DFT results

According to r2SCAN, monoclinic Y2Rb2S3O [Pm] has a mean radius of the first coordination shell around the rubidium site of 3.211 angstrom. According to r2SCAN, Rb4ZnHgCl8 [Pm] has a mean radius of the first coordination shell around the rubidium site of 3.542 angstrom.